DFT results

Task: estimate the r²SCAN result for F at the Σ7 (321)[-111] symmetric tilt grain boundary in fcc Rh (substituting for Rh, 1.23 solute atoms per nm²).
Answer: d_min(F-Rh) 2.27 Å, Bader charge on the fluorine solute -0.69 e and Δδ_n (normal expansion, relative to clean GB) -0.01 Å

Task: estimate the LAK on r²SCAN geometries result for an O atom (bonded to 2 In, 1 Ga and 1 Zn; 3.12 Å from the defect) at interstitial H (charge +1; as a hydroxyl; nearest metals Zn at 2.6 Å, Zn at 2.6 Å, In at 2.8 Å, In at 2.9 Å and Ga at 3.2 Å) in amorphous InGaZnO4 of low density (5.24 g/cm³) (remark: such values missed their lab check; a learned potential made the glass).
Answer: ¹⁷O quadrupolar coupling constant C_Q 1.96 MHz

Q: What does PBEsol + transition-state theory with r²SCAN vibrations give for Li on Al's site paired with one Al vacancy in Li-Al compound LiAl (space group Fd-3m) (remark: the same calculation in r2SCAN missed its lab check on diffusion in compounds; its lowest form is Li vacancy plus 2 × Li on Al's site)?
A: The log10 D_d (D_d in cm²/s, diffusivity of the defect itself, T = 300 °C) is -12.2.

Task: estimate the scalar-relativistic r²SCAN result for an isolated pair of neutral Sb and Bi atoms (lowest electronic state found, head-on collision, by centre-of-mass energy) (remark: not checked against measurements; lacks spin-orbit coupling, which matters here).
Answer: distance of closest approach at 1 eV 2.085 Å, distance of closest approach at 3 eV 2.001 Å, distance of closest approach at 10 eV 1.826 Å, distance of closest approach at 30 eV 1.594 Å and distance of closest approach at 100 eV 1.305 Å

Q: What does ωB97M(2)//PBE0-D3(BJ) give for the gas-phase reaction TaI → Ta + I (remark: spin-orbit coupling is treated only roughly; a ground state's spin is unsure)?
A: The bond strength as the dissociation enthalpy at T = 298 K is 252.8 kJ mol⁻¹.

Task: estimate the HSE result for w-Al0.75Sc0.25N with mutually compensating cation and nitrogen vacancies (2.08% and 2.08% of the respective sublattices) (cell and ions relaxed to zero stress, one Al35Sc12N47 SQS cell, single ferroelectric domain).
Answer: stiffness coefficient C11 310 GPa, stiffness coefficient C12 144 GPa, stiffness coefficient C13 117 GPa, stiffness coefficient C33 207 GPa and stiffness coefficient C44 103 GPa

Task: estimate the HSE result for wurtzite ZnO with Li on 4.17% of the cation sites and In on 4.17% of the cation sites (stress-free, one quasi-random Zn44Li2In2O48 cell) (remark: not checked against measurements).
Answer: static k value perpendicular to the c-axis at fixed strain 8.25 and static dielectric tensor component ε_33 at fixed strain 9.31

Q: What does PBEsol ΔSCF on HSE06 geometries give for the mean line of the regular Si atoms inside the amorphous SiO2 in a stack of SiO2/Si3N4 (model 2) (remark: one small model of the interface; includes this model's interface dipole)?
A: The E_B(Si 2p) with respect to the VBM of a-Si3N4, calibrated with a single experimental peak is 103.02 eV.

Q: What does r²SCAN+rVV10 give for Re adatom on free-standing single-layer 1H-MoS2 with a 21.8° tilt boundary of 5- and 7-fold rings containing Mo-Mo bonds (transition-state structure for through-plane migration across the sheet) (remark: the saddle is unconfirmed)?
A: The atom–sheet distance, measured from the sheet's mid-plane is 0.12 Å, the net atomic charge of Re from Bader analysis is 0.72 e, the μ_Re (Hirshfeld) is 0.05 μB, the total magnetisation is 1 μB, the nearest-neighbour Re–S distance is 2.43 Å and the nearest-neighbour Re–Mo distance is 2.55 Å.

Q: What does r²SCAN on HSE06 geometries give for B on Si's site next to interstitial Cu in α-quartz SiO2 (space group P3221) (charge -1, spin 1/2, about C2 symmetry, nucleus: O with 2 Si at 1.61 to 1.62 Å, 3.39 Å from the atom with the most spin, mean of 2 alike) (remark: this charge is never the stable one; in a test radical the isotropic part was over 25% off the all-electron value)?
A: The ¹⁷O A_iso is -6.28 MHz and the axial component of the ¹⁷O hyperfine tensor, (A∥ − A_iso)/2 is -0.86 MHz.

Task: estimate the GGA-PBEsol result for rutile-type TiO2 with 1 Ge substituted for Ti per 8 formula units (commensurately strained (110) thin film on RuO2, film space group Cm, ideal rutile frame with b ≥ a) (remark: not checked against measurements; for one orientation of the dopants; undoped rutile TiO2 comes out much too soft; includes local shifts around the defects).
Answer: mean Ti polar displacement ⟨u_a⟩ 0.008 Å, mean polar off-centring of titanium along the b axis 0.008 Å and average polar shift of Ti in the c direction 0.050 Å

Task: estimate the r²SCAN+rVV10 result for the fluorinated monoclinic HfO2(001) surface bearing 7.6 bridging F/nm², after 3.8 O/nm² were each substituted by 2 F (surface unit cell of 1.05 nm²) (remark: the starting surface has a lower form).
Answer: pre-modification mean Bader charge of surface Hf that becomes bonded to 1 added F 2.76 e, mean Bader charge of surface Hf bonded to 1 added F, after modification 2.80 e, pre-modification mean length of intact back-bonds to F and O at surface Hf sites that receive 1 added F 2.167 Å and mean interatomic distance along the retained back-bonds between surface Hf bound to 1 newly introduced F and its F and O neighbours, following modification 2.099 Å